Calculated properties

r2SCAN+rVV10 run on α-cristobalite SiO2(101) with 4.9 single silanols per nm², gain peak (mostly the O-H stretch of weakly hydrogen-bonded OH bonded to Si) in the infrared difference spectrum (after less before, reacting groups only, field normal to the surface, 20 cm-1 line width) of the step O-SiMe3* + HfCl4 → O-HfCl3* + SiMe3Cl (earlier: SiMe3(NMe2) binds at O-H and loses NMe2 as HNMe2), 1.6 nm² cell (remark: such values missed their lab check in r2SCAN+rVV10; the product may have lower forms) finished: harmonic vibrational frequency = 3774 1/cm